Bi2Te (P-3m1)
functional: r2SCAN+rVV10
density: 8.63 g/cm³
cohesion energy: 2.68 eV atom⁻¹
N(EF): 0.042 per eV per atom

LiBiSe2 (Fd-3m)
functional: r²SCAN
density: 6.37 g/cm³
formation energy with respect to competing phases: -14 meV/atom
cohesion energy: 3.05 eV atom⁻¹

Li2Mg3Be12SiN12 (P-31m)
functional: HSE06
density: 3.06 g/cm³
formation energy with respect to competing phases: 73 meV/atom

delafossite copper gallium oxide
functional: r2SCAN+U+rVV10
density: 6.34 g/cm³
formation energy with respect to competing phases: -33 meV/atom
measured: density 6.034 g/cm³ (X-ray)

antiperovskite Mg3PN
functional: r²SCAN
density: 2.75 g/cm³
formation energy with respect to competing phases: 14 meV/atom
cohesion energy: 3.55 eV atom⁻¹

tetragonal WHfTe (P4/nmm, #129)
functional: r²SCAN
density: 11.02 g/cm³
formation energy with respect to competing phases: 549 meV/atom
cohesion energy: 5.56 eV atom⁻¹
N(EF): 0.63 per eV per atom

rhombohedral SnAg4 (R-3m, #166)
functional: r2SCAN+rVV10
density: 10.05 g/cm³
cohesion energy: 3.20 eV atom⁻¹
N(EF): 0.236 per eV per atom
measured: SnAg4 (Mg type (hP2), P63/mmc): density 10 g/cm³

trigonal DySi3O (P-3m1, #164)
functional: r2SCAN+rVV10
density: 4.80 g/cm³
formation energy with respect to competing phases: 8 meV/atom

orthorhombic CsGeSb (Pnma, #62)
functional: r²SCAN
density: 4.22 g/cm³
formation energy with respect to competing phases: 44 meV/atom
cohesion energy: 2.73 eV atom⁻¹

rhombohedral In2Sb4Te (R-3m, #166)
functional: r²SCAN
density: 6.51 g/cm³
formation energy with respect to competing phases: 82 meV/atom
N(EF): 0.21 per eV per atom

monoclinic germanium dibromide (GeBr2) (P21/m, #11)
functional: r2SCAN+rVV10
density: 3.75 g/cm³
cohesion energy: 2.89 eV atom⁻¹

monoclinic ordered Zr0.75Ti0.25O2 (P21, #4)
functional: r2SCAN+rVV10
density: 5.56 g/cm³
formation energy with respect to competing phases: 35 meV/atom
cohesion energy: 7.47 eV atom⁻¹